DFT results

PBE+U predicts that NaMn3Co4O12 (No. 204) has a largest spin moment on one atom of 3.920 μB.
PET-OMAD-S (machine-learned potential) gives H2PbMoO6 (No. 148) (remark: without LO-TO splitting) a top optical phonon of 1303 cm-1.
GW (G0W0 from PBEsol) predicts that Li2TaSbO6 (No. 83) has a theoretical smallest direct gap of 4.047 eV.
GLLB-SC gives W2Mo2Se7Te (No. 156) a hole mass (harmonic mean over directions) of 1.459 m_e.
SCAN predicts that CsScNb2O7 (No. 123) has a theoretical smallest direct gap of 1.926 eV.
EAM (force field) gives FePd3Cu3Al (P-4m2) a lowest optical phonon at the zone centre (negative if imaginary) of 98.73 cm⁻¹.
PET-MAD-S 1.6 (machine-learned potential) predicts that Ga2AlN3 (Cm) has a volume of 11.1 Å³/atom.
r2SCAN+D3(BJ) predicts that W2MoReS8 (No. 187) (at 1.5 GPa) has a lattice constant a of 3.163 Å, a lattice constant c of 24.08 Å, a density of 7.214 g/cm³, a mean distance to the nearest neighbour of 2.396 Å, a shortest distance from W to its first shell of neighbours of 2.402 Å and a longest distance from W to its first shell of neighbours of 2.403 Å.